Hf$_{3}$Co$_{4}$Ge$_{4}$ (space group Immm)
functional: BEEF-vdW
E$_{form}$: -0.54 eV atom⁻¹

V$_{2}$InO$_{6}$ (space group C2/m)
functional: r2SCAN meta-GGA
E$_{form}$: -2.39 eV atom⁻¹

CoPdSn$_{2}$ (space group P$\bar{3}$m1)
functional: PET-OMat-S (machine-learned potential)
E$_{form}$: -0.28 eV atom⁻¹

PbGeSi (space group P$\bar{3}$m1)
functional: rMS-RPBEl
remark: doubtful: it includes the strain energy of another functional's geometry
E$_{form}$: 0.19 eV atom⁻¹

RaCr$_{2}$Bi$_{2}$ (space group I4/mmm)
functional: DFT (PBEsol)
remark: not the ground state
E$_{form}$: 0.13 eV atom⁻¹

Sr$_{2}$CrF$_{6}$ (space group Cmce)
functional: DFT (PBEsol)
E$_{form}$: -3.35 eV atom⁻¹

IrRhNi$_{4}$Al$_{6}$ (space group I4mm)
functional: HSE06 hybrid DFT
E$_{form}$: -0.87 eV atom⁻¹

Ba3As2Bi (space group P-62m)
functional: HSE06 hybrid DFT
remark: doubtful: it includes the strain energy of another functional's geometry
E$_{form}$: -1.15 eV atom⁻¹